| formula | case | functional | remark | solution energy E_sol (gas-phase reference, negative = bound) [eV] |
|---|---|---|---|---|
| a-SiO2 (normal density, bond-switching model) | one Ar atom, site of lowest insertion energy in one supercell, nearest atom of the unperturbed glass 3.22 Å from its center, tightest contact Ar–O 3.24 Å | r²SCAN on r²SCAN+rVV10 geometries | not checked against measurements; the glass is a bond-switching model | -0.07 |